Calculated properties

r2SCAN (VASP) gives oxygen adsorbed on a single atomic layer of platinum on iridium (111) after a dose of 100 langmuir of O2 at 300 kelvin a differential O adsorption energy at the final coverage of -0.73 eV and an average O adsorption energy of -0.66 eV.
the mean of r2SCAN and BEEF-vdW gives chemisorbed oxygen on Os(0001) dosed at 300 K with 3 L of O2 a differential O adsorption energy at the final coverage of -2.06 eV and an average O adsorption energy of -2.38 eV.
r2SCAN (VASP) gives chemisorbed oxygen on Zr(0001) dosed at 250 K with 870 L of O2 a differential O adsorption energy at the final coverage of -5.04 eV and an average O adsorption energy of -5.86 eV.
the mean of r2SCAN and BEEF-vdW gives oxygen on Pt(111) at +2% strain, after 10 L of O2 at 450 K a differential O adsorption energy at the final coverage of -1.24 eV and an average O adsorption energy of -1.24 eV.
the mean of r2SCAN and BEEF-vdW predicts that oxygen adsorbed on a single atomic layer of ruthenium on platinum (111) after a dose of 3 langmuir of O2 at 400 kelvin has a differential O adsorption energy at the final coverage of -3.05 eV and an average O adsorption energy of -3.07 eV.
the mean of r2SCAN and BEEF-vdW gives oxygen on Pd(111), after 1 L of O2 at 450 K a differential O adsorption energy at the final coverage of -1.41 eV and an average O adsorption energy of -1.42 eV.
BEEF-vdW (VASP, hop ceiling: 3, lattice side: 96) predicts that oxygen on Ru(0001), after 14 L of O2 at 400 K has a differential O adsorption energy at the final coverage of -1.79 eV and an average O adsorption energy of -2.25 eV.
BEEF-vdW (VASP) predicts that oxygen adsorbed on a single atomic layer of molybdenum on tungsten (110) after a dose of 10 langmuir of O2 at 300 kelvin has a differential O adsorption energy at the final coverage of -3.11 eV and an average O adsorption energy of -3.73 eV.
BEEF-vdW (VASP) predicts that oxygen on Mo(110), after 1.35 L of O2 at 350 K has a differential O adsorption energy at the final coverage of -3.77 eV and an average O adsorption energy of -4.02 eV.
r2SCAN (VASP) predicts that chemisorbed oxygen on W(110) dosed at 350 K with 13.7 L of O2 has a differential O adsorption energy at the final coverage of -4.25 eV and an average O adsorption energy of -4.28 eV.
BEEF-vdW (VASP, hop ceiling: 10) predicts that oxygen adsorbed on a single atomic layer of rhodium on ruthenium (0001) after a dose of 30 langmuir of O2 at 200 kelvin has a differential O adsorption energy at the final coverage of -1.59 eV and an average O adsorption energy of -1.65 eV.
the mean of r2SCAN and BEEF-vdW gives oxygen adsorbed on a single atomic layer of palladium on platinum (111) after a dose of 1 langmuir of O2 at 450 kelvin (remark: a saddle wasn't confirmed) a differential O adsorption energy at the final coverage of -1.26 eV and an average O adsorption energy of -1.25 eV.
the mean of r2SCAN and BEEF-vdW gives chemisorbed oxygen on Nb(110) dosed at 400 K with 30 L of O2 (remark: a bulk oxide is more stable) a differential O adsorption energy at the final coverage of -3.55 eV and an average O adsorption energy of -4.42 eV.